1. amorphous Ga-Zn oxide (Ga:Zn = 1:1), O atom (bonded to 2 Ga and 2 Zn at 1.92 to 2.08 Å), defect-free, quenched sample 3: HSE06 on r2SCAN geometries (remark: such values missed their lab check; a learned potential made the glass) C_Q(¹⁷O) 3.12 MHz
2. amorphous In-Ga-Zn oxide (In:Ga:Zn = 2:1:2), O atom (neighbours Zn at 1.98 Å (which has 4 O), Zn at 2.02 Å (5 O), In at 2.11 Å (6 O), In at 2.22 Å (6 O); 3.86 Å from the defect) at interstitial H (charge -1; as H on metal; nearest metals In at 1.8 Å, Zn at 1.9 Å, Ga at 2.7 Å, Zn at 2.8 Å and In at 3.6 Å): LAK on r2SCAN geometries (remark: such values missed their lab check; a learned potential made the glass; usually not the lowest form at this charge; includes a lasting rearrangement of the glass) C_Q(¹⁷O) 4.64 MHz, asymmetry parameter η of the electric field gradient tensor 0.47
3. amorphous indium-zinc oxide (2:1 In:Zn), O atom (bonded to 2 In and 2 Zn; 3.14 Å from the defect) at an O vacancy holding one H (charge +1; as H on metal; the missing O was bonded to 2 In and 2 Zn; nearest metals Zn at 2.2 Å, Zn at 2.3 Å, In at 2.3 Å, In at 2.6 Å and In at 3.0 Å): r2SCAN (remark: such values missed their lab check; a learned potential made the glass) C_Q(¹⁷O) 1.45 MHz, asymmetry parameter η of the electric field gradient tensor 0.68
4. amorphous InGaZnO4, O atom (bonded to 1 In, 1 Ga and 2 Zn; 3.50 Å from the defect) at an O vacancy with one H 4.0 Å away (charge -1; as H on metal; the missing O was bonded to 1 In, 1 Ga and 1 Zn; the metals nearest to the vacant site are Ga at 1.4 Å, In at 1.7 Å, Zn at 2.2 Å, Zn at 3.3 Å and In at 3.5 Å): LAK on r2SCAN geometries (remark: such values missed their lab check; a learned potential made the glass; metals trap two of the electrons, and in HSE06 such forms are almost never as stable as charge +1) C_Q(¹⁷O) 2.32 MHz
5. a-InGaZnO (In:Ga:Zn = 1:4:1), O atom (bonded to 3 Ga at 1.88 to 1.94 Å), quenched, defect-free, sample ID 6: HSE06 on r2SCAN geometries (remark: such values missed their lab check; a learned potential made the glass) C_Q(¹⁷O) 4.81 MHz
6. amorphous In-Ga-Zn oxide (In:Ga:Zn = 1:1:2), O atom (bonded to 1 Ga and 2 Zn; 3.42 Å from the defect) at an O vacancy holding two H (charge +2; as one H on metal and a hydroxyl; the missing O was bonded to 1 In, 1 Ga and 2 Zn; nearest metals Zn at 2.0 Å, Zn at 2.0 Å, In at 2.2 Å, Ga at 2.4 Å and Zn at 3.4 Å): LAK on r2SCAN geometries (remark: such values missed their lab check; a learned potential made the glass) C_Q(¹⁷O) 4.09 MHz
7. amorphous In-Ga oxide (In:Ga = 1:1), O atom (bonded to 2 In and 1 Ga; 3.27 Å from the defect) at an O vacancy (charge 0; the missing O was bonded to 1 In and 2 Ga; nearest metals In at 1.5 Å, Ga at 1.8 Å, Ga at 2.5 Å, Ga at 3.0 Å and Ga at 3.6 Å): LAK on r2SCAN geometries (remark: such values missed their lab check; a learned potential made the glass) C_Q(¹⁷O) 4.30 MHz
8. a-InGaZnO (In:Ga:Zn = 1:2:1), O atom (bonded to 1 In, 1 Ga and 1 Zn; 3.86 Å from the defect) at interstitial H (charge -1; as H on metal; nearest metals Ga at 1.6 Å, Ga at 2.7 Å, Zn at 2.7 Å, Zn at 3.0 Å and Zn at 3.3 Å): LAK on r2SCAN geometries (remark: such values missed their lab check; a learned potential made the glass; usually not the lowest form at this charge) C_Q(¹⁷O) 4.57 MHz